DFT results

When Fe on Ga's site in InGaZnO4 in P2/m (Ga and Zn ordered in rows, charge +1, spin 2, about Cs symmetry, nucleus: Ga with 5 O at 1.87 to 2.15 Å, 3.32 Å from the atom with the most spin, mean of 2 alike) is calculated with PBEsol on HSE06 geometries (remark: the sign means little, as η is near 1), the quadrupole coupling eQVzz/h of ⁶⁹Ga is -7.39 MHz.
When the process e⁻ + BCl2(OH) → BCl2 + OH⁻ (dissociative attachment, gas phase) is calculated with CCSD(T)//ωB97X-D3(BJ) (remark: not checked against measurements), the thermochemical threshold energy at 0 K is 4.52 eV.